Computed values

Formula	Space group	System	Method	Work function [eV]
Li3Nb4O8	P-3m1	(0001) surface	r2SCAN meta-GGA	7.0
rhombohedral As2HfMg	R-3m, no. 166	(10-14) surface	r2SCAN meta-GGA	4.4